Within r²SCAN+U+rVV10, V2TlRbCl8 [R-3] is found to have a sizes of spin moments (with spin-orbit coupling, V) of 1.66 μB and a net spin moment (with spin-orbit coupling) of 4.00 μB per formula unit.

Within r2SCAN, Sn5F12 [P2_1/c] is found to have an electron density of states mass of 4.2 m_e, an effective density of conduction states at 300 K of 2.2e+20 per cm³, a distance to the next conduction band of 0.00 eV, a hole mass of 3.0 m_e, a hole density of states mass of 6.0 m_e and an effective density of valence states at 300 K of 3.7e+20 per cm³.

Y3GdS6 [P2_1/m] was studied in r2SCAN, where its net magnetic moment equals 0.70 μB/atom.

Tl5KCl6 [C2/m] was studied in r²SCAN+rVV10, where its nearest neighbours (K–Cl) equals 3.09 Å and its nearest neighbours (Tl–Cl) equals 3.16 Å.

BaCaIn2Cl6 [R3] was studied in r²SCAN+rVV10, where its formation energy equals -2.07 eV/atom.

Sc3Al2Ge4 [C2/m] was studied in r2SCAN, where its elastic constant (C44) equals 79.6 GPa, its elastic constant (C55) equals 59.3 GPa, its elastic constant (C66) equals 57.9 GPa, its elastic constant (C15) equals 12.5 GPa, its elastic constant (C25) equals 1.1 GPa and its elastic constant (C35) equals 11.3 GPa.

FrICl6 [R-3m] was studied in r²SCAN shifted to the HSE06 gap + spin-orbit coupling, where its refractive index at 589 nm (across c) equals 2.49 and its refractive index at 589 nm (along c) equals 2.56.

Within r2SCAN, La8MgGa2 [Immm] is found to have a colour CIELAB (L*) of 86, a colour CIELAB (a*) of -1, a colour CIELAB (b*) of 2 and a colour CIELAB (C*) of 2.

FeCo6 [I4/mmm] was studied in r2SCAN, where its electrons per atom (filled shells, Fe 3d) equals 6.7, its band centre from the Fermi level (filled shells, Fe 3d) equals -3.33 eV, its electrons per atom (filled shells, Co 3d) equals 7.7 and its band centre from the Fermi level (filled shells, Co 3d) equals -3.21 eV.

Ti3Rh4Cu [P4/mmm] was studied in r2SCAN, where its bulk modulus equals 208 GPa.

Within r2SCAN, In7Pd4Ca3 [C2/m] is found to have a reflectance (450 nm) of 61 %, a reflectance (550 nm) of 69 %, a reflectance (633 nm) of 71 % and a reflectance (650 nm) of 71 %.

Within r²SCAN+rVV10, In2CdCu2Se5 [Cm] is found to have an elastic constant (C44) of 27.0 GPa, an elastic constant (C55) of 25.8 GPa, an elastic constant (C66) of 13.1 GPa, an elastic constant (C15) of -3.7 GPa, an elastic constant (C25) of -4.4 GPa and an elastic constant (C35) of 8.7 GPa.

Ca2Pt2Au [Immm] was studied in r2SCAN, where its unscreened plasma energy of free electrons equals 4.32 eV, its least unscreened plasma energy over polarisations equals 3.60 eV, its lowest plasmon equals 10.27 eV, its plasmonic quality −ε1/ε2 at 633 nm equals 0.28, its sunlight absorbed by an opaque piece equals 48 % and its daylight through a 10 nm film equals 42 %.

Within r2SCAN, CeCs2O3 [Cmc2_1] is found to have a bulk modulus of 37 GPa.

Within r2SCAN, Ga3Ag5Sr2 [P-4m2] is found to have a calculated band gap of 0.00 eV.

Al11RhBa [C2/m] was studied in r2SCAN, where its states at the Fermi level per eV per atom of its element (Ba 5d) equals 0.36, its states at the Fermi level per eV per atom of its element (Rh 4d) equals 0.36 and its states at the Fermi level per eV per atom of its element (Al 3p) equals 0.23.

Within r2SCAN, InHg2RbF8 [P-1] is found to have a nearest neighbours (In–F) of 2.04 Å, a nearest neighbours (Hg–F) of 2.09 Å and a nearest neighbours (Rb–F) of 2.71 Å.

Within r2SCAN, Sn2GaV2 [Cmce] is found to have an elastic constant (C44) of 67.4 GPa, an elastic constant (C55) of 72.5 GPa and an elastic constant (C66) of 62.9 GPa.

TaF5 [Pnma] was studied in r²SCAN+rVV10 shifted to the HSE06 gap, where its onset of direct absorption at 1 per μm equals 7.97 eV, its calculated onset above band gap equals 0.04 eV, its onset of direct absorption at 10 per μm equals 8.62 eV, its direct absorption at 589 nm equals 0.00 per μm and its efficiency of an ideal solar cell 0.5 μm thick by direct absorption equals 0.0 %.

Hf5O2N5 [Cm] was studied in r2SCAN, where its mean Bader charge (Hf) equals 2.38 e, its mean Bader charge (O) equals -1.42 e and its mean Bader charge (N) equals -1.81 e.

Within r²SCAN+rVV10, PaHg2F7 [Cc] is found to have a mean Bader charge (Hg) of 0.79 e, a mean Bader charge (Pa) of 3.32 e and a mean Bader charge (F) of -0.70 e.

Within r2SCAN, ScY6S8 [Fm-3m] is found to have a reflectance (450 nm) of 4 %, a reflectance (550 nm) of 23 %, a reflectance (633 nm) of 61 % and a reflectance (650 nm) of 66 %.

Within r2SCAN, InPd4Mg2Y [R-3m] is found to have an electrons per atom (filled shells, Y 4d) of 2.1, a band centre from the Fermi level (filled shells, Y 4d) of -2.83 eV, an electrons per atom (filled shells, Pd 4d) of 9.5, a band centre from the Fermi level (filled shells, Pd 4d) of -3.25 eV, an electrons per atom (filled shells, In 5s) of 1.2 and a band centre from the Fermi level (filled shells, In 5s) of -6.42 eV.

Cu3Pd2Y2 [C2/m] was studied in r2SCAN, where its unscreened plasma energy of free electrons equals 4.40 eV, its least unscreened plasma energy over polarisations equals 3.23 eV, its lowest plasmon equals 8.59 eV, its plasmonic quality −ε1/ε2 at 633 nm equals 0.68, its sunlight absorbed by an opaque piece equals 36 % and its daylight through a 10 nm film equals 37 %.